With HSE06, we obtain for WN2 [P6422] a calculated Eg^dir of 1.80 eV, a calculated band gap including spin-orbit coupling of 1.60 eV and a calculated lowest direct bandgap including spin-orbit interaction of 1.71 eV.